Calculated properties

Q: What does rev-vdW-DF2 give for the band of the bend of OH bonded to two Al (the highest in wavenumber of 3 such; 2 modes per cell) at the reacting site after the step O-H* + (O)2HfCl2* → (O)3HfCl* + HCl (earlier: HfCl4 binds at O-H and loses Cl as HCl, then the grafted group loses Cl as HCl to another O-H) on hydroxyl-terminated α-Al2O3(0001) (15.3 μ-OH/nm²) (1.4 nm² surface cell) (remark: such values missed their lab check in r2SCAN+rVV10; the product may have lower forms)?
A: The intensity-weighted centroid of the harmonic frequencies is 1032 1/cm.

Q: What does r2SCAN+rVV10 give for the band of the bend of CH bonded to three Si (mixed with the scissor of AsH2 bonded to Si; 3 modes per cell) at the reacting site after the step AsH3(g) → AsH2* + H* (at the two atoms of one dimer (bare Si and bare C)) on clean Si(001)-2×1 (2.4 nm² cell) (remark: not checked against measurements; the product may have lower forms)?
A: The integrated IR absorption intensity per cell, polarised along the surface normal is 2.7 km/mol.